Simulation summary

Calculations on cubic LiSc$_{2}$Ir (Fm$\bar{3}$m) with r2SCAN yield a root mean square Fermi velocity of 4.30 10⁵ m/s, a plasma frequency along the a axis of 4.01 eV, a plasma energy along the b direction of 4.01 eV and a Drude plasma frequency for E ∥ c of 4.01 eV.
Calculations on D023 hafnium trialuminide with r2SCAN yield a root mean square Fermi velocity of 7.30 10⁵ m/s, a plasma frequency along the a axis of 5.08 eV, a plasma energy along the b direction of 5.08 eV and a Drude plasma frequency for E ∥ c of 3.67 eV.
Calculations on tetragonal LaZrPd$_{6}$ (P4/mmm) with r2SCAN yield a root mean square Fermi velocity of 6.85 10⁵ m/s, a plasma frequency along the a axis of 3.85 eV, a plasma energy along the b direction of 3.85 eV and a Drude plasma frequency for E ∥ c of 3.60 eV.
With r2SCAN, we obtain for hexagonal Y$_{2}$IrGa$_{3}$ (P6$_{3}$/mmc) a root mean square Fermi velocity of 4.15 10⁵ m/s, a plasma frequency along the a axis of 2.49 eV, a plasma energy along the b direction of 2.49 eV and a Drude plasma frequency for E ∥ c of 3.12 eV.
Calculations on rhombohedral ScHfN$_{2}$ (R$\bar{3}$m) with r2SCAN yield a root mean square Fermi velocity of 9.42 10⁵ m/s, a plasma frequency along the a axis of 6.54 eV, a plasma energy along the b direction of 6.54 eV and a Drude plasma frequency for E ∥ c of 6.81 eV.
With r2SCAN, we obtain for tetragonal ZrNb$_{3}$C$_{4}$ (I4/mmm) a root mean square Fermi velocity of 7.01 10⁵ m/s, a plasma frequency along the a axis of 6.64 eV, a plasma energy along the b direction of 6.64 eV and a Drude plasma frequency for E ∥ c of 5.14 eV.
With r2SCAN, we obtain for orthorhombic CaAg$_{2}$Ga (Pnma) a root mean square Fermi velocity of 4.55 10⁵ m/s, a plasma frequency along the a axis of 2.09 eV, a plasma energy along the b direction of 3.54 eV and a Drude plasma frequency for E ∥ c of 2.79 eV.
With r2SCAN, we obtain for tetragonal Ba$_{4}$In$_{2}$N (I4$_{1}$/amd) a root mean square Fermi velocity of 2.45 10⁵ m/s, a plasma frequency along the a axis of 1.89 eV, a plasma energy along the b direction of 1.89 eV and a Drude plasma frequency for E ∥ c of 0.71 eV.